First-principles data

Compound, System, Theory, Remark, Result
ZnF2(110) facet, "reaction Zn(OH)2* → Zn vacancy + Zn(OH)2(g) at a top Zn atom (originally bonded to 5 F), 1.65 nm² slab cell", RPBE//r2SCAN+rVV10, not checked against measurements, desorption energy of the etch product 2.13 eV
a-SiO2 with an areal fluorine density of 4.1×10¹⁴ cm⁻², "ligand transfer F* + HCOOH → HCOO* + HF, which hands HCOO to a top Si atom (originally bonded to 3 O and 1 F), 1.45 nm² slab cell", ωB97M-V//r2SCAN+rVV10 with a CCSD(T) cluster correction, "not checked against measurements; one patch of a glass that a learned potential made; the surface is metastable, as it has a lower form", "adsorption energy before reaction (negative if bound) -0.59 eV; reaction energy (from the separated reactants to the separated products) 0.50 eV; reaction energy (from the separated reactants to the adsorbed products, before desorption) 0.06 eV; desorption energy of the gaseous product 0.44 eV"